DFT results

Calculations on neutral V(Co) in silver cobalt gallium fluoride AgCo₂GaF₈ (Cmmm) (24-site supercell) with GGA-PBEsol (remark: not the ground state; doubtful: the moment doesn't fit the electron count, so bands are partly filled on this k-mesh) yield a cell spin magnetic moment of 10.83 μB and a max. atomic spin moment m_s of 2.855 μB.

Calculations on neutral Hᵢ in ordered Hf₀.₅Ti₀.₅GeO₄ (Imm2) (24-site supercell) with GGA-PBEsol yield a cell spin magnetic moment of 0.944 μB and a max. atomic spin moment m_s of 0.320 μB.

With GGA-PBEsol, we obtain for Bi(Zn) in ZnAl₂GeN₄ (I4̄2m) (on 1 of 5 sublattice sites) (remark: doubtful) a cell spin magnetic moment of 0.255 μB and a max. atomic spin moment m_s of 0.019 μB.

Calculations on neutral V(Sb) (site 1 of 2) in GaAl₅As₄Sb₂ (P3m1) (48-site supercell) with LDA (remark: doubtful) yield a cell spin magnetic moment of 0.479 μB and a max. atomic spin moment m_s of 0.028 μB.

Calculations on Mo(Si) in Mg₂SiO₄ (Cmc2₁) (on 1 of 6 sublattice sites) with r2SCAN+D3(BJ)-ATM yield a cell spin magnetic moment of 2 μB.

With GGA-PBEsol, we obtain for H(O) (6-fold site) in barium magnesium oxide BaMgO₂ (P4/nmm) (on 1 of 16 sublattice sites) (remark: doubtful: the cell isn't fully relaxed) a cell spin magnetic moment of 0.102 μB and a max. atomic spin moment m_s of 0.004 μB.

Calculations on As(O) (2-fold site) in zinc tungsten oxide ZnWO₄ (P2/c) (on 1 of 16 sublattice sites) with r2SCAN+D3(BJ)-ATM yield a cell spin magnetic moment of 1 μB and a max. atomic spin moment m_s of 0.354 μB.

Calculations on neutral Ni(Se) in NiSe₂V₂O₁₀ (P1̄) (30-site supercell) with LDA yield a cell spin magnetic moment of 3.998 μB and a max. atomic spin moment m_s of 1.366 μB.

With GGA-PBEsol, we obtain for Ta(Al) (13-fold site) in iron aluminum silicide Fe₃Al₂Si₃ (P1̄) (on 1 of 8 sublattice sites) (remark: doubtful: the cell isn't fully relaxed) a cell spin magnetic moment of 0.387 μB and a max. atomic spin moment m_s of 0.097 μB.

With r2SCAN+D3(BJ)-ATM, we obtain for Ru(Sc) in scheelite-type ScVO₄ (I4₁/a) (on 1 of 10 sublattice sites) a cell spin magnetic moment of 1 μB and a max. atomic spin moment m_s of 0.733 μB.

With MS1, we obtain for Br substituting for Se in a sheet of NiSe2 (5.56% Br) a cell spin magnetic moment of 1 μB and a max. atomic spin moment m_s of 0.532 μB.

Calculations on Ru(Nb) in niobium oxide Nb₂O₅ (P1̄) (on 1 of 8 sublattice sites) with LDA (remark: doubtful: the moment doesn't fit the electron count, so bands are partly filled on this k-mesh) yield a cell spin magnetic moment of 2.277 μB and a max. atomic spin moment m_s of 1.227 μB.

Calculations on As substituting for P (site 2 of 2) in MgCu2P2O8 (P1) (1 in 8) with BEEF-vdW yield a cell spin magnetic moment of 0.001 μB and a max. atomic spin moment m_s of 0.609 μB.

With r²SCAN, we obtain for neutral V(Ti) in barium titanium lead oxide Ba₃Ti₂PbO₉ (Amm2) (30-site supercell) a cell spin magnetic moment of 4 μB and a max. atomic spin moment m_s of 1.054 μB.

Calculations on neutral V(Sc) in lithium scandium thallium fluoride LiScTl₂F₆ (Fm3̄m) (40-site supercell) with GGA-PBEsol yield a cell spin magnetic moment of 1 μB and a max. atomic spin moment m_s of 0.223 μB.

With r²SCAN, we obtain for neutral Mn(Ca) in a sheet of calcium manganese iodide Ca₂MnI₆ (36-site supercell) a cell spin magnetic moment of 25 μB and a max. atomic spin moment m_s of 4.677 μB.

Calculations on Cr(Si) in β-Y₂Si₂O₇ (C2/m) (25% Cr doping) with r²SCAN yield a cell spin magnetic moment of 2 μB and a max. atomic spin moment m_s of 1.585 μB.

Calculations on Zn(Cu) in stannite-type Cu₂CoSnSe₄ (on 1 of 8 sublattice sites) with SCAN+rVV10 (remark: doubtful) yield a cell spin magnetic moment of 0.018 μB and a max. atomic spin moment m_s of 2.274 μB.

Calculations on C substituting for N (site 3 of 4) in YInGa4N6 (Cm) (16.7% C) with GGA-PBEsol (remark: doubtful) yield a cell spin magnetic moment of 0.401 μB and a max. atomic spin moment m_s of 0.124 μB.

With LDA, we obtain for neutral V(Al) in ordered YIn₀.₅Al₀.₅N₂ (Pm) (32-site supercell) a cell spin magnetic moment of 3 μB and a max. atomic spin moment m_s of 0.436 μB.

With r2SCAN+D3(BJ), we obtain for neutral V(P) (site 2 of 4) in ordered In₀.₅Ga₀.₅P₀.₅As₀.₅ (R3m) (48-site supercell) (remark: doubtful: the moment doesn't fit the electron count, so bands are partly filled on this k-mesh) a cell spin magnetic moment of 0.875 μB and a max. atomic spin moment m_s of 0.096 μB.

With HSE06, we obtain for Zn(In) in InAl₄BAs₆ (P3m1) (on 1 of 4 sublattice sites) (remark: doubtful: the k-mesh, or the interpolation on it, may be too coarse) a cell spin magnetic moment of 0.000 μB and a max. atomic spin moment m_s of 0.000 μB.

Calculations on a neutral N interstitial in Li3H3N2 (Pm) (32-atom cell) with TASK yield a cell spin magnetic moment of 1 μB and a max. atomic spin moment m_s of 0.413 μB.

Calculations on Ga(Co) in Mg₂FeCo₃ intermetallic (R3̄m) (on 1 of 12 sublattice sites) with LDA (remark: doubtful) yield a cell spin magnetic moment of 18.26 μB.

Calculations on Mo(Sn) in pyrite-type SnO₂ (Pa3̄) (25% Mo doping) with LDA (remark: doubtful: the moment doesn't fit the electron count, so bands are partly filled on this k-mesh) yield a cell spin magnetic moment of 1.76 μB and a max. atomic spin moment m_s of 1.270 μB.

With GGA-PBEsol, we obtain for Au substituting for S (site 1 of 3) in HfS3 (P21/m) (1 in 24) (remark: doubtful) a cell spin magnetic moment of 0.333 μB and a max. atomic spin moment m_s of 0.154 μB.

Calculations on a neutral N vacancy in AgNO3 (R-3c) (30-atom cell) with LDA yield a cell spin magnetic moment of 1 μB and a max. atomic spin moment m_s of 0.350 μB.

Calculations on neutral Hᵢ in magnesium zinc tungsten oxide MgZn₂WO₆ (R3) (40-site supercell) with optB88-vdW (remark: doubtful: a missing or small moment may come from starting with too little spin, or none) yield a cell spin magnetic moment of 0.002 μB and a max. atomic spin moment m_s of 0.000 μB.

Calculations on a neutral vanadium self-interstitial in titanium vanadium tin sulfide TiVSn₂S₈ (C2/m) (24-site supercell) with HISS yield a cell spin magnetic moment of 7 μB and a max. atomic spin moment m_s of 2.610 μB.

With r²SCAN, we obtain for N(O) (next to 2 Ti) in barium hafnium titanium oxide Ba₃HfTi₂O₉ (Amm2) (11.1% N doping) a cell spin magnetic moment of 1 μB.

Calculations on Rh(Zr) (8-fold site) in Zr₃GeO₈ (I4̄2m) (on 1 of 6 sublattice sites) with TASK yield a cell spin magnetic moment of 1 μB and a max. atomic spin moment m_s of 0.661 μB.

With r²SCAN, we obtain for Ti(Al) (site 4 of 5) in ordered In₀.₃₇₅Al₀.₆₂₅P (R3m) (on 1 of 20 sublattice sites) a cell spin magnetic moment of 1 μB and a max. atomic spin moment m_s of 0.775 μB.